First-principles data

## Nb8Cr [I4/mmm]
PET-OMat-S (machine-learned potential) results
formation energy: 0.04 eV atom⁻¹